Task: estimate the r2SCAN on r2SCAN+rVV10 geometries result for an isolated slab of 6 cation layers cleaved from bulk rutile TiO2 (P42/mnm) along the (110) plane (2×1 cell, bare, doped with 1 Mg for Ti and 1 O vacancy per 38 Å² cell, dopants in the second cation layer) (remark: not checked against measurements).
Answer: solution energy (taking up rock-salt MgO and giving off rutile TiO2) 1.574 eV per Mg and change on doping in the vacuum-level step (face near the dopants minus far face) -0.76 eV